{"formula": "AgAl3(001) surface", "sg": "P2/c", "case": "12.1 Å film", "xc": "DFT (PBE)", "workfunction [eV]": 4.06}
{"formula": "Al3GePd3Pt", "sg": "R3", "xc": "DFT (PBE)", "remark": "doubtful: it includes the strain energy of another functional's geometry", "ΔE_mix vs. R3 Pd4Al3Ge and R3 Pt4Al3Ge [meV atom⁻¹]": -15.25}
{"formula": "Si4TiW(110) surface", "sg": "F222", "case": "4.0 Å film", "xc": "optB88-vdW", "electronic DOS in a window of about ±0.2 eV centered on the Fermi energy [states/eV per atom]": 0.485}
{"formula": "B2FeNi(100) surface", "sg": "I-4m2", "case": "7.4 Å film", "xc": "DFT (PBE)", "net spin moment [μ_B/atom]": 0.33}